{"formula": "rhombohedral PbSc3(BO3)4", "sg": "R32", "xc": "DFT (r2SCAN)", "DOS at the Fermi level (SOC included) [per eV per atom]": 0.12}
{"formula": "cubic Hf3Sn", "sg": "Pm-3m", "xc": "DFT (r2SCAN)", "DOS at the Fermi level (SOC included) [per eV per atom]": 0.63}
{"formula": "orthorhombic Ca2PtGe", "sg": "Amm2", "xc": "DFT (r2SCAN)", "DOS at the Fermi level (SOC included) [per eV per atom]": 0.53}
{"formula": "rhombohedral Ni6PdPt12", "sg": "R-3", "xc": "DFT (r2SCAN)", "DOS at the Fermi level (SOC included) [per eV per atom]": 1.16}
{"formula": "hexagonal CsYbS2", "sg": "P63/mmc", "xc": "r²SCAN+rVV10", "DOS at the Fermi level (SOC included) [per eV per atom]": 0.47}
{"formula": "cubic Laves phase TmPt2", "xc": "DFT (r2SCAN)", "DOS at the Fermi level (SOC included) [per eV per atom]": 0.53}
{"formula": "monoclinic NiAu3Zn6", "sg": "P21/m", "xc": "DFT (r2SCAN)", "DOS at the Fermi level (SOC included) [per eV per atom]": 0.30}
{"formula": "K3U2TiS6", "sg": "C2/m", "xc": "DFT (r2SCAN)", "DOS at the Fermi level (SOC included) [per eV per atom]": 0.29}
{"formula": "Pd4Cu2Au5", "sg": "C2/m", "xc": "DFT (r2SCAN)", "DOS at the Fermi level (SOC included) [per eV per atom]": 0.42}
{"formula": "Ti3VTe8", "sg": "R-3m", "xc": "r²SCAN+rVV10", "DOS at the Fermi level (SOC included) [per eV per atom]": 0.53}
{"formula": "orthorhombic Y2PdAuGa4", "sg": "Amm2", "xc": "DFT (r2SCAN)", "DOS at the Fermi level (SOC included) [per eV per atom]": 0.25}
{"formula": "trigonal PtAu2Sn6", "sg": "P-31m", "xc": "DFT (r2SCAN)", "DOS at the Fermi level (SOC included) [per eV per atom]": 0.39}